AlIn4GaSe6 [Cm] by rev-vdW-DF2 => formation energy -0.5 eV/atom
Cd2Zn2S3Se [Cm] by DFT (r2SCAN) => formation energy -0.9 eV/atom
AlTaSeS3 [C2/m] by r²SCAN+D3(BJ) => formation energy -1.1 eV/atom
ThOHCl [R-3m], free-standing 2D crystal, 1-layer by TM (remark: doubtful: it includes the strain energy of another functional's geometry) => formation energy -2.5 eV/atom
IrPdGe2 [Pmn21] by DFT-PBEsol => formation energy -0.5 eV/atom
InSnSe3 [P-1] by hybrid DFT (HSE06) (remark: doubtful: it includes the strain energy of another functional's geometry) => formation energy -0.4 eV/atom
HgAl2SnO6 [R-3] by SevenNet-l3i5 (machine-learned potential) => formation energy -1.9 eV/atom
B2 CaPd by PET-OMat-S (machine-learned potential) => formation energy -0.7 eV/atom